Compound & Space group & System & Theory & Result \\
\hline
trigonal Te & P3121 & -4.5% uniaxial strain along [1-100], other dimensions held & PET-OMat-S+D3(BJ) (machine-learned potential) & lowest optical phonon frequency at Γ (imaginary shown as negative) 78.09 cm^-1 \\
Co1 Ge2 Pt3 Si2 & Pm, monoclinic & - & PET-OMat-S (machine-learned potential) & mean atomic volume 15.2 Å^3/atom \\
Bi4 Ca2 Fe1 Mo1 & P-4m2, tetragonal & external pressure of 3 GPa & MACE-MPA-0 (machine-learned potential) & mean atomic volume 25.2 Å^3/atom \\
Co1 Mg1 O2 & R-3m, rhombohedral & - & rigid-ion Morse (force field) & elastic constant C44 92.55 GPa \\